Calculated properties

Compound	Space group	System	Theory	Result
Bi7AlGe6O24	R3	-	r2SCANh	magnetization M 0.00 μB per atom
tetragonal iron rhodium germanide Fe$_{3}$Rh$_{4}$Ge	No. 123	-	r²SCAN	modulus of elasticity in shear 87 GPa; Young's modulus 230 GPa
Li2MgGeO4	Pmn21	neutral Mg vacancy, Mg-rich	r²SCAN	E$_{f}$ 9.68 eV
monoclinic intermetallic Mg$_{2}$In$_{5}$	No. 15	(31$\bar{2}$) facet	r²SCAN	specific surface energy 0.37 J/m^2
ThSiTe	I4/mmm	-	r²SCAN	B$_{0}$ 76 GPa
orthorhombic lutetium titanium oxide Lu$_{2}$TiO$_{5}$	No. 40	-	the study of doping limits (r2SCAN, against HSE06's band edges)	n-type Fermi-level limit below E$_{C}$ 0.60 eV; p-type Fermi-level pinning energy above the valence-band maximum 1.84 eV
BaMg2O3	Cmc21	-	r²SCAN	formation energy -2.81 eV per atom
In4Sb3P	I-42m	-	HSE	calculated energy gap 0.51 eV
triclinic Pb$_{15}$Tm$_{8}$SnSb$_{8}$O$_{48}$	No. 1	(011) facet	r²SCAN	specific surface energy 0.81 J/m^2
Hg3TeS2	C2	-	r2SCAN+rVV10	magnetization M 0.00 μB per atom
baddeleyite-type NbON	P21/c	neutral N vacancy	r²SCAN	change in net spin moment caused by a single vacancy 0.00 μB
MgHgSi2P4	I-4	(102) surface	r2SCAN+rVV10	specific surface energy 0.97 J/m^2
orthorhombic lanthanum telluride LaTe$_{3}$	No. 63	-	r2SCAN+rVV10	formation energy -1.25 eV per atom
trigonal barium lead ruthenium oxide Ba$_{7}$PbRu$_{16}$O$_{48}$	No. 162	-	r²SCAN	B$_{0}$ 99 GPa
monoclinic lead zirconium oxide PbZrO$_{4}$	No. 13	(010) facet	HSE06, as a correction to r2SCAN+rVV10	HSE06 E$_{vac}$ − E$_{VBM}$ at the most stable surface 7.96 eV; EA (HSE06) 4.65 eV
tetragonal zirconium silicide Zr$_{3}$Si$_{2}$	No. 127	-	r²SCAN	magnetization M 0.00 μB per atom
Ba3SrCr4(PO4)8	C2/m	-	r2SCAN+U	volume per atom 13.0 Å³/atom
monoclinic intermetallic Tc$_{3}$CoRu$_{9}$	No. 6	-	r²SCAN	formation energy 0.15 eV per atom
MnIr2	Cmmm	(111) surface	r²SCAN	work function φ 4.74 eV
hcp Co	No. 194	(0001) facet	RPBE	E$_{ads}$(O) from RPBE 0.04 eV; RPBE adsorption energy of CO -1.34 eV; RPBE ΔΔE_ads (O − CO) 1.38 eV
Al5C3N	P63mc	compare: mixture	PBEsol against the same mixture relaxed again	PBEsol energy relative to the mixture of competing phases 50 meV/atom
monoclinic HfTeSe$_{4}$	No. 10	-	r2SCAN+D4	mass density 6.33 g/cc
tetragonal Y$_{4}$GeS$_{3}$	No. 139	(100) facet	RPBE	E$_{ads}$(N) from RPBE 0.21 eV
Zn2Sn3O8	P63mc	-	r²SCAN	formation energy -1.71 eV per atom